DFT results

formula & symmetry & case & functional & remark & result \\
\hline
Mo$_{2}$SSe$_{2}$Te & R3m, rhombohedral & Sb at the Se position (site 2 of 2), 1/8 substitution & r2SCAN+rVV10 & - & unit-cell parameter a 3.327 Å; cell length c 39.92 Å; average distance from the dopant site to its 3 nearest neighbors 2.751 Å; relative change in mean atomic volume 1.221 % \\
Fe2Co2Al7 & C2/m & (010) surface, 11.1 Å film & r2SCAN & - & work function Φ 4.05 eV \\
copper tin oxide (CuSnO$_{2}$) & P4mm, tetragonal & - & RPA@r2SCAN & doubtful: the cell and its end members may not have kept one structure & energy of mixing ΔE$_{mix}$ (reference states: SnO and CuO, both in space group P4/nmm) 49.99 meV atom⁻¹ \\
cadmium mercury sulfide (CdHgS$_{2}$) & Pmc2$_{1}$, orthorhombic & (010)-oriented surface, film 21.5 angstroms in thickness & WC & - & computed direct gap E$_{g}$,dir 0.590 eV \\
Ti4MnSe8 & R-3m & P substituting for Se (3-fold site), 1 in 16 & r2SCAN & - & N(E) within ~0.4 eV of E$_{F}$ 0.426 states/eV per atom; spin polarization around the Fermi energy -13.30 %; net spin magnetisation per cell 8.201 μ_B; max. atomic spin moment m$_{s}$ 4.129 μ_B \\
ZnCu$_{2}$SiSe$_{3}$Te & Cm, monoclinic & Hg at the Cu position, 1/8 substitution & HSE06 & - & computed largest energy gap near the Fermi level 1.047 eV; computed energy gap between occupied and unoccupied states 0.000 eV \\
Hf2SnS6 & P-31m & sheet, 2 layers & r2SCAN+D3(BJ) & - & electron affinity 5.81 eV \\
intermetallic Ir$_{3}$Sn$_{4}$ & - & thin (10$\bar{1}$1)-oriented layer, approximately 7 Å thick, with Ge on the outermost Sn sites & PBEsol & - & computed energy band gap 0.00 eV \\
intermetallic ScHf$_{2}$Al$_{9}$ & P4/mmm, tetragonal & neutral B interstitial defect, 24-site supercell, all Δμ = 0 relative to the elemental phases & PET-OMAD-S (machine-learned potential) & - & formation enthalpy 1.30 eV \\
Pt5PdTe12 & C2/m & neutral Pt vacancy (site 2 of 3), 36-atom cell & r2SCAN & - & N(E) within ~0.4 eV of E$_{F}$ 0.371 states/eV per atom \\
Ti3B4 & C2/m & S substituting for B (9-fold site), 1 in 20 & HSE06 & - & substitutional energy 0.55 eV \\
Ge5Si & P-62m & (10-10) surface, 11.9 Å film, hydrogen-capped & PBEsol & - & computed energy band gap 0.79 eV \\
lanthanum copper oxide (La$_{2}$Cu$_{2}$O$_{5}$) & Pbam, orthorhombic & Zr at the La position, 1/8 substitution & r2SCAN & - & unit-cell parameter a 5.490 Å; length of lattice vector b 10.55 Å; cell length c 3.844 Å; average distance from the dopant site to its 10 nearest neighbors 2.538 Å; relative change in mean atomic volume 0.088 % \\
intermetallic RuZn$_{4}$ & I4/m, tetragonal & (110)-oriented surface, film 17.7 angstroms in thickness & PBEsol & - & specific surface energy 1.21 J/m2 \\
cobalt nickel silicide (CoNi$_{5}$Si$_{6}$) & Pmm2, orthorhombic & neutral Si antisite on the Ni site (site 2 of 5), 48-site supercell, all Δμ = 0 relative to the elemental phases & SevenNet-0 (machine-learned potential) & - & formation enthalpy 2.09 eV \\
magnesium iridium germanide (MgIrGe) & P4/nmm, tetragonal & (001)-oriented surface, film 12.3 angstroms in thickness & LDA & - & N(E) within ~0.2 eV of E$_{F}$ 0.438 states/eV per atom \\